Within transition-state theory on HSE06-D3(BJ)//r²SCAN+rVV10, the reaction Si2H6(g) → SiH3* + SiH3* (dissociative adsorption; SiH3 goes to the Ge atom and SiH3 to the Si atom) at two bonded surface atoms (bare Si and bare Ge) on otherwise H-covered Si(110) (1.25 nm² cell) (remark: r2SCAN+rVV10 missed its lab check on barriers) is found to have a log10 of the rate constant in s⁻¹ from the adsorbed state at 800 °C of 9.7 and a log10 of the rate constant in s⁻¹ from the adsorbed state at 1000 °C of 10.0.
The reaction In(CH3)2* → InCH3* + CH3* (decomposition of an adsorbed fragment; the group's CH3 moves to a surface Ge atom that is bonded to its site, and its In atom bonds to a surface Ge atom that is two bonds from its site) at neighbouring atoms of two dimers in one row (Ge-In(CH3)2 and Ge-CH3) on otherwise clean Ge(001)-2×1 (2.56 nm² cell) was studied in transition-state theory on r²SCAN+rVV10 (remark: this method missed its lab check on barriers; a lower path may exist; the surface rearranged as it relaxed), where its log10 of the rate constant in s⁻¹ at 300 °C equals 6.2, its log10 of the rate constant in s⁻¹ at 400 °C equals 7.1 and its log10 of the rate constant in s⁻¹ at 500 °C equals 7.8.